Simulation summary

trigonal Se (P3221), +1.2% biaxial strain in the (11-20) plane by PBE+D3 => strain energy 0.998 meV atom⁻¹, direction-averaged in-plane stress σip (positive for tension) 0.730 GPa
ordered Sn₀.₅Ge₀.₅ (P3m1, no. 156) by GFN1-xTB (tight binding) => V/N 28.6 A^3/atom
CaY₂CrO₆ (R3̄, no. 148) by PET-OMat-S (machine-learned potential) => V/N 13.1 A^3/atom
B20 CoSi (P213), +0.5% biaxial strain in the (111) plane by LDA => computed bandgap 0.00 eV